First-principles data

OFR2 run on C18H12N2Se2 in P-1 (remark: doubtful: it includes the strain energy of another functional's geometry) finished: formation energy = 0.04 eV per atom
DFT-PBEsol run on Hf2Ti2Ge3 (hafnium titanium germanide) in C2/m, No. 12 finished: formation energy = -0.53 eV per atom
DFT-PBEsol run on Ti2CoIrGe2 (titanium cobalt iridium germanide) in Pmc21, No. 26 finished: formation energy = -0.72 eV per atom
DFT-PBEsol run on La2FeHgO6 (lanthanum iron mercury oxide) in R3, No. 146, R3 atomic arrangement with 43% mixed pairs finished: formation energy = -2.11 eV per atom